Crystal & Space group & System & Theory & Remark & Formation energy [eV/atom] \\
\hline
VCrTe3 & R-3 & - & revPBE & doubtful: it includes the strain energy of another functional's geometry & -0.27 \\
HfZrSe4 & R-3m & - & DFT-PBE & - & -1.01 \\
PtPdTe2Se2 & Pm & sheet, 1 layer & MACE-MPA-0 (machine-learned potential) & doubtful: it includes the strain energy of another functional's geometry & -0.30 \\
monoclinic Cu2TiZr & Cm, no. 8 & - & DFT (LDA) & doubtful: it includes the strain energy of another functional's geometry & -0.09 \\
In3Al2GaN6 & Cm & - & DFT (LDA) & doubtful: it includes the strain energy of another functional's geometry & -0.71 \\
rhombohedral Zn3HgCdS5 & R3m, no. 160 & - & SevenNet-0 (machine-learned potential) & - & -0.61 \\
monoclinic ZnCdMg2O4 & Cm, no. 8 & - & WC & doubtful: it includes the strain energy of another functional's geometry & -1.99 \\
hexagonal Co3Ti3SiGe2 & P-6, no. 174 & - & DFT-PBEsol & doubtful: it includes the strain energy of another functional's geometry & -0.72 \\